{"compound": "orthorhombic Y2MnS4", "space_group": "No. 36", "method": "r2SCAN", "volume [Å³ per atom]": 21.6}
{"compound": "orthorhombic CsMnUS3", "space_group": "No. 63", "method": "r2SCAN+rVV10", "volume [Å³ per atom]": 27.4}
{"compound": "monoclinic Cs2PaS3", "space_group": "No. 12", "method": "r2SCAN+rVV10", "volume [Å³ per atom]": 32.9}
{"compound": "rhombohedral NaTlAl2Cl8", "space_group": "No. 148", "method": "r2SCAN+rVV10", "volume [Å³ per atom]": 25.9}